r2SCAN predicts that C on Si's site next to P on Si's site in 3C-SiC in F-43m (3C polytype, charge +1, Cs symmetry, local vibrational mode: the 6th highest of 6, mainly a stretch of C-C, in a phonon gap) (remark: its lab check passed, but had no case like this) has a Δω_harm (¹²C→¹³C at defect C) of -2.5 1/cm and a harmonic isotope shift ν(¹³C) − ν(¹²C) for one C neighbor 1.69 Å from the defect's C of -14.7 1/cm.

r2SCAN predicts that a nearest-neighbor H(i)–V(Al) pair in rhombohedral lanthanum aluminum oxide (charge -2, C1 symmetry, local vibrational mode: the only one, mainly a stretch of O-H) (remark: the structure changed as it relaxed) has a Δω_harm (H→D at the defect) of -947.8 1/cm, a ν(H)/ν(D) (harmonic, H → D at the defect) of 1.373 and a ¹⁶O → ¹⁸O isotope shift of the harmonic frequency for an O atom 0.98 Å from the defect H atom of -11.4 1/cm.

r2SCAN predicts that a nearest-neighbor C(O)–Al(Zr) pair in hafnium zirconate in Pc (polar orthorhombic phase, Hf and Zr in alternate (001) planes, charge +3, at a 3-fold site of O, C1 symmetry, local vibrational mode: the 2nd highest of 3, an asymmetric O-C-O stretch) (remark: its lab check passed, but had no case like this) has a Δω_harm (¹²C→¹³C at defect C) of -32.8 1/cm and a ¹⁶O → ¹⁸O isotope shift of the harmonic frequency for an O atom 1.31 Å from the defect C atom of -17.0 1/cm.

r2SCAN gives Al on Ti's site next to N on O's site in anatase TiO2 in I41/amd (charge +4, C1 symmetry, local vibrational mode: the 3rd highest of 4) (remark: its lab check passed, but had no case like this; the structure may be metastable in r2SCAN; may lie within the host's longitudinal optical band) a harmonic wavenumber shift Δν for ¹⁵N-for-¹⁴N substitution at the defect's nitrogen atom of -3.7 1/cm.

r2SCAN gives a nearest-neighbor Si(Ga)–C(As) pair in gallium(III) arsenide (charge 0, C3v symmetry, local vibrational mode: the 2nd highest of 4, 2-fold degenerate) a ²⁸Si→³⁰Si isotope shift of the harmonic frequency for the defect's Si atom of -0.6 1/cm and a Δω_harm (¹²C→¹³C at defect C) of -18.6 1/cm.

r2SCAN gives a nearest-neighbor V(Se)–N(Se) pair in 2H-tungsten(IV) selenide (2H polytype, at the measured lattice, charge 0, C1 but nearly C3v symmetry, local vibrational mode: the 3rd highest of 3) a harmonic wavenumber shift Δν for ¹⁵N-for-¹⁴N substitution at the defect's nitrogen atom of -12.6 1/cm.

r2SCAN gives a nearest-neighbor Si(Ge)–F(O) pair in α-quartz germanium oxide in P3121 (charge +1, C1 symmetry, local vibrational mode: the 5th highest of 9, in a phonon gap) (remark: its lab check passed, but had no case like this) a ²⁸Si→³⁰Si isotope shift of the harmonic frequency for the defect's Si atom of -7.1 1/cm.

r2SCAN predicts that a nearest-neighbor Si(In)–Be(In) pair in indium(III) phosphide (charge 0, Cs symmetry, local vibrational mode: the 12th highest of 12 found about its light atoms, in a phonon gap) (remark: its lab check passed, but had no case like this; further local modes may be missing; the cell may be too small) has a ²⁸Si→³⁰Si isotope shift of the harmonic frequency for the defect's Si atom of -1.9 1/cm.

r2SCAN predicts that a nearest-neighbor Sb(Ge)–C(Ge) pair in germanium (at the measured lattice, charge +1, C3v symmetry, local vibrational mode: the 2nd highest of 2) has a Δω_harm (¹²C→¹³C at defect C) of -18.3 1/cm.

r2SCAN gives C on Al's site next to C on Al's site in alpha-Al2O3 in R-3c (charge -2, Ci symmetry, local vibrational mode: the 4th highest of 5, shared by the defect's C and C) (remark: its lab check passed, but had no case like this) a ¹²C→¹³C isotope shift of the harmonic frequency with both defect C atoms substituted of -23.0 1/cm.

r2SCAN predicts that a nearest-neighbor Si(Zr)–Si(Zr) pair in m-zirconium oxide (charge +1, C1 symmetry, local vibrational mode: the highest of 3, mainly a stretch of O-Si) (remark: its lab check passed, but had no case like this) has a harmonic isotope shift for ²⁸Si → ³⁰Si at both Si atoms of the defect of -10.0 1/cm and a ¹⁶O → ¹⁸O isotope shift of the harmonic frequency for an O atom 1.64 Å from the defect Si atom of -20.5 1/cm.

r2SCAN predicts that a nearest-neighbor H(i)–V(Ga) pair in gallium(III) antimonide (charge -2, C3v symmetry, local vibrational mode: the highest of 2, mainly a stretch of Sb-H) has a Δω_harm (H→D at the defect) of -554.6 1/cm and a ν(H)/ν(D) (harmonic, H → D at the defect) of 1.408.

r2SCAN predicts that a nearest-neighbor O(i)–Si(In) pair in bixbyite indium sesquioxide in Ia-3 (charge -1, C1 symmetry, local vibrational mode: the 3rd highest of 6 found about its light atoms, mainly a stretch of O-Si) (remark: its lab check passed, but had no case like this; further local modes may be missing) has a ²⁸Si→³⁰Si isotope shift of the harmonic frequency for the defect's Si atom of -9.5 1/cm and a ¹⁶O → ¹⁸O isotope shift of the harmonic frequency for an O atom 1.65 Å from the defect Si atom of -29.0 1/cm.

r2SCAN predicts that a nearest-neighbor Cr(i)–B(Si) pair in elemental silicon (charge +1, Cs but nearly C3v symmetry, local vibrational mode: the highest of 2) (remark: a nearby empty level may soften the modes too much) has a harmonic vibrational frequency shift on substituting ¹⁰B for the defect's ¹¹B of 28.0 1/cm and a harmonic frequency shift on substituting ³⁰Si for ²⁸Si at a neighboring site 2.08 Å from the defect B atom of -1.9 1/cm.

r2SCAN predicts that a nearest-neighbor Mn(Ga)–Mg(Ga) pair in gallium(III) nitride (charge -1, Cs symmetry, local vibrational mode: the 3rd highest of 4, in a phonon gap) (remark: its lab check passed, but had no case like this) has a harmonic isotopic frequency shift on replacing ²⁴Mg with ²⁶Mg at the defect's Mg site of -5.0 1/cm.

r2SCAN predicts that a nearest-neighbor H(i)–Si(La) pair in hexagonal lanthanum(III) oxide (charge 0, Cs symmetry, local vibrational mode: the 2nd highest of 7) has a Δω_harm (H→D at the defect) of -245.0 1/cm, a ν(H)/ν(D) (harmonic, H → D at the defect) of 1.366, a ²⁸Si→³⁰Si isotope shift of the harmonic frequency for the defect's Si atom of -1.0 1/cm and a ¹⁶O → ¹⁸O isotope shift of the harmonic frequency for an O atom 1.65 Å from the defect Si atom of -1.3 1/cm.

r2SCAN predicts that a nearest-neighbor C(O)–C(O) pair in ferroelectric orthorhombic hafnium dioxide (charge +1, at a 4-fold site of O, C1 symmetry, local vibrational mode: the only one, mainly a stretch of C-C) (remark: its lab check passed, but had no case like this) has a ¹²C→¹³C isotope shift of the harmonic frequency with both defect C atoms substituted of -62.2 1/cm.

r2SCAN predicts that Cl on S's site next to interstitial H in zinc-blende ZnS in F-43m (charge 0, C2v symmetry, local vibrational mode: the 4th highest of 4, in a phonon gap) (remark: its lab check passed, but had no case like this) has an isotope shift of the harmonic wavenumber for ³⁷Cl in place of ³⁵Cl at the defect's Cl of -4.3 1/cm.